DFT results

## TiGaTe₃Cl (No. 164)
r²SCAN+D4 results
volumetric mass density: 4.99 g/cm^3
energy above the convex hull of competing phases: 78 meV/atom
DOS at the Fermi level: 0.17 per eV per atom

## MgV2O6 (C2/m), (20-1) surface
DFT-r2SCAN results
surface energy per unit area: 0.52 J/m²

## Fe₃MnBa₈S₁₆ (No. 6)
r²SCAN+rVV10 results
volumetric mass density: 4.25 g/cm^3
energy above the convex hull of competing phases: 29 meV/atom
energy of cohesion: 4.70 eV atom⁻¹
DOS at the Fermi level: 0.08 per eV per atom

## K3BiO3 (I-43m)
the study of doping limits (r²SCAN+rVV10, against HSE06's band edges) results
n-type Fermi-level limit below EC: 0.45 eV

## TlTc₃Mo₆ (No. 129)
r²SCAN+rVV10 results
volumetric mass density: 11.03 g/cm^3
energy above the convex hull of competing phases: 102 meV/atom
energy of cohesion: 5.73 eV atom⁻¹
DOS at the Fermi level: 0.81 per eV per atom

## AlBaGeN₃ (No. 26)
DFT-HSE06 results
formation energy from the elements: -0.83 eV atom⁻¹

## Ti₁₅S₂₈ (No. 149)
r²SCAN+D4 results
volume per atom: 19.7 Å^3/atom

## ZnV7O16 (Pm)
DFT-r2SCAN results
area-weighted mean surface energy from the Wulff construction: 0.60 J/m²
area fraction of the dominant facet family in the Wulff shape: 38 %
equilibrium morphology flatness: 1.41
equilibrium crystal shape (ECS) elongation: 1.03
formation energy of a 5-nanometer particle: -2.433 eV atom⁻¹

## Rh3GaSb (P-6m2)
DFT-r2SCAN results
formation energy from the elements: -0.39 eV atom⁻¹

## Zn₁₄Ni₂Si₁₇P₃₁ (No. 3)
r²SCANh results
volume per atom: 18.7 Å^3/atom

## Al₄Ga₂O₉ (No. 165)
DD-r²SCANH with spin-orbit coupling results
theoretical VBM–CBM gap: 8.36 eV

## Cr4HO6 (R3)
r²SCAN+U results
maximum magnetic moment on an individual atom: 2.49 Bohr magnetons
magnetization: 1.31 T
lowest energy among non-FM spin configurations, referenced to FM: 3 meV per magnetic atom

## Au₄Ti₄C₃ (No. 166)
DFT-r2SCAN results
net magnetization: 0.00 μB per atom

## Co₄Mn₃Ge₆ (010) surface (No. 35)
RPBE results
surface energy per unit area: 1.26 J/m²

## BaGe₂O₅ (No. 64)
an optimally tuned hybrid (PBE-based) results
tuned short-range exact-exchange mixing parameter: 28.5 %
⟨r²⟩ − ⟨r⟩² of the Wannier function used for tuning: 0.83 Å²

## W₇Zr₂CsSi₁₈N₃₆ (No. 187)
DFT-r2SCAN results
volumetric mass density: 4.98 g/cm^3
energy of cohesion: 6.18 eV atom⁻¹
DOS at the Fermi level: 0.157 per eV per atom

## Ru₄WSc₃ (421) surface (No. 123)
DFT-r2SCAN results
surface energy per unit area: 2.54 J/m²

## Sn₂GeO₆ (201) surface (No. 136)
r²SCAN+rVV10 results
surface energy per unit area: 1.68 J/m²

## HfCo3Be2 (P6/mmm)
the learned potential PET-OMATPES, at its own relaxed structure and not DFT's results
V0 (MLIP-relaxed structure): 11.05 Å^3/atom
MLFF-predicted E_form after MLFF relaxation: -0.265 eV atom⁻¹
machine-learned force field energy above the hull of competing phases at MLFF-optimised geometries: 58 meV/atom

## Mg₃SiO (No. 15)
DFT-HSE06 results
theoretical Eg^dir: 1.11 eV

## Rh₂ZrY (No. 225)
DFT-r2SCAN results
net magnetization: 0.00 μB per atom

## ordered W₀.₈₇₅Mo₀.₁₂₅Se₂ (No. 187)
r²SCAN+rVV10 results
volumetric mass density: 8.86 g/cm^3
energy above the convex hull of competing phases: 0 meV/atom
energy of cohesion: 5.13 eV atom⁻¹

## Ti₃GaTl₉O₁₂ (No. 4)
DFT-r2SCAN results
incompressibility: 15 GPa

## Zr2N2Te (Immm)
DFT-r2SCAN results
volume per atom: 19.7 Å^3/atom